{"formula": "bare β-Si3N4(0001)", "case": "Si atom (in Cl3Si; bonded to 3 Cl, and to Si of the surface) of the adsorbed product of the step SiCl3* → SiCl2* + Cl* (earlier: Si2Cl6 dissociates at its bond to SiCl3; SiCl3 = trichlorosilyl), coverage 0.67 per nm²", "xc": "r2SCAN+rVV10", "remark": "the surface is metastable, as it has a lower form; the product may have lower forms", "length of the shortest silicon–chlorine bond [angstrom]": 2.03, "length of the longest silicon–chlorine bond [angstrom]": 2.09, "length of the Si–Si bond to the surface [angstrom]": 2.37, "height relative to the topmost heavy atom of the surface before adsorption [angstrom]": 1.8}
{"formula": "bare InP(110)", "case": "Si atom (in Cl5Si2; bonded to 3 Cl and Si) of reacted Si2Cl6 (split into Cl5Si2 (on P) and Cl (on In)), coverage 0.68 per nm²", "xc": "r2SCAN+rVV10", "remark": "other products may be lower", "length of the shortest silicon–chlorine bond [angstrom]": 2.02, "length of the longest silicon–chlorine bond [angstrom]": 2.09, "d_Si-Si [angstrom]": 2.38, "height relative to the topmost heavy atom of the surface before adsorption [angstrom]": 3.0}